DFT results

CdZnOS [Pca21] by DFT-r2SCAN -> mass per unit volume 5.59 g cm⁻³, energy above the convex hull of competing phases 76 meV per atom, cohesive energy (E_coh) 3.23 eV per atom
hexagonal Zr(0001)/hexagonal AlN(11-20) junction, coincidence cell 2 by r²SCAN+rVV10 -> d_min (film–substrate) 2.36 Å, interface dipole (ID) 0.958 eV
cubic KZnF3(100)/cubic SiGe(110) interface, coincidence cell 2 by r²SCAN+rVV10 with HSE06 band edges -> valence band offset of KZnF3 with respect to SiGe -3.54 eV, conduction band offset of KZnF3 with respect to SiGe 1.83 eV
tetragonal InGaP2(100) [zincblende (110)]/cubic InP(110) junction by r²SCAN+rVV10 -> separation work 1.78 J/m², d_min (film–substrate) 2.38 Å, interface dipole (ID) 0.227 eV
In0.25Ga0.75N/Al0.5Ga0.5N on GaN(0001) by HSE06 + SOC -> conduction band offset of Al0.5Ga0.5N with respect to In0.25Ga0.75N 1.23 eV, calculated band gap Eg of In0.25Ga0.75N 2.30 eV, calculated band gap Eg of Al0.5Ga0.5N 4.12 eV
cubic BaZrO3(110)/tetragonal InGaAs2(100) [zincblende (110)] junction by r²SCAN+rVV10 -> separation work 1.24 J/m², d_min (film–substrate) 1.93 Å, interface dipole (ID) -1.47 eV
hexagonal Ta4AlC3(0001)/hexagonal AlN(0001)A junction by r²SCAN+rVV10 (remark: this method failed a lab check: work of separation) -> separation work 4.15 J/m²
cubic In2O3(110)/cubic Sc2O3(110) interface by r²SCAN+rVV10 with HSE06 band edges -> valence band offset of In2O3 with respect to Sc2O3 0.183 eV, conduction band offset of In2O3 with respect to Sc2O3 -2.90 eV
trigonal SrCuAlSi2S7 [No. 144] by DFT-r2SCAN -> magnetization M 0.00 Bohr magnetons per atom
zinc-blende ZnTe(110)/orthorhombic Sr2SnS4(100) interface by r²SCAN+rVV10 with HSE06 band edges -> valence band offset of ZnTe with respect to Sr2SnS4 1.28 eV, conduction band offset of ZnTe with respect to Sr2SnS4 -0.271 eV
rhombohedral Al4C3(0001)/hexagonal InGaO3(0001) interface by r²SCAN+rVV10 with HSE06 band edges -> valence band offset of Al4C3 with respect to InGaO3 3.97 eV, conduction band offset of Al4C3 with respect to InGaO3 2.82 eV
rhenium in nickel at 600 K by DFT-r2SCAN -> free energy change per solute atom on segregation from the bulk to grain boundaries -0.080 eV, E_seg at the most stable site -0.128 eV, volume misfit of the solute atom 4.38 Å^3
(011) orthorhombic Pd4InSn surface [No. 26] by DFT-r2SCAN -> γ_surf 1.28 J/m²
4H-SiC–Al0.9Si0.1O0.34N0.8 interface by r²SCAN with hybrid band edges (remark: a learned potential made the glass; this method failed a lab check: barrier for electrons) -> CBO (Al0.9Si0.1O0.34N0.8 relative to 4H-SiC) 0.412 eV
monoclinic YTaO4(010)/cubic C(110) interface by r²SCAN+rVV10 with HSE06 band edges -> valence band offset of YTaO4 with respect to C -2.57 eV, conduction band offset of YTaO4 with respect to C -2.24 eV
monoclinic LuTaO4(010)/monoclinic LuNbO4(010) interface by r²SCAN+rVV10 with HSE06 band edges -> valence band offset of LuTaO4 with respect to LuNbO4 0.0147 eV, conduction band offset of LuTaO4 with respect to LuNbO4 0.519 eV